crystal & system & theory & remark & result \\
\hline
gaseous SiCl3(NMe2) & name: trichloro(dimethylamino)silane & ωB97X-D3(BJ) & - & shortest distance from the central silicon atom to a ligand chlorine atom 2.031 Å; maximum centre-to-ligand Si–Cl distance 2.044 Å; d(Si–N) 1.684 Å; minimum bond angle θ(Cl–Si–Cl) 107 degrees; largest Cl–Si–Cl bond angle 109 degrees; narrowest Cl–Si–N angle 110 degrees \\
the reaction AlClI* → AlI* + Cl* on Al-terminated Al3Ta(110) & - & RPBE//rev-vdW-DF2 & this method puts whole depositions too far uphill; the surface itself rearranges & reaction energy with each species adsorbed separately 0.46 eV \\